DFT results

EuMg2Ag (Cmcm), (130) surface / r²SCAN / surface energy 0.76 J/m2
NaNi4Zn8 (I4/mmm), (100) surface, no spin / r²SCAN / surface energy 1.23 J/m2
Ru3Co (#194), (0001) surface / r²SCAN / surface energy 2.58 J/m2
Ti5Mg4PbO16 (#8), (10-1) surface / r²SCAN / surface energy 1.04 J/m2
BeSr2Si2O7 (#113), (110) surface / r²SCAN / surface energy 1.19 J/m2
Sn2Cu2Sr (#12), (20-1) surface / r2SCAN+rVV10 / surface energy 1.07 J/m2
SmFe4Co (P-6m2), (21-30) surface / r²SCAN / surface energy 1.97 J/m2
elpasolite cesium silver bismuth chloride, (111) surface / r2SCAN+rVV10 (remark: may be polar) / surface energy 0.45 J/m2
Ni3Hf (#59), (101) surface, non-spin-polarized / r2SCAN+rVV10 / surface energy 2.72 J/m2
OsWV2 (#225), (110) surface / r²SCAN / surface energy 3.34 J/m2
IrTi3N (#63), (110) surface / PBEsol / surface energy 2.57 J/m2
LiZnN (F-43m), (111) surface / r²SCAN (remark: may be polar) / surface energy 1.15 J/m2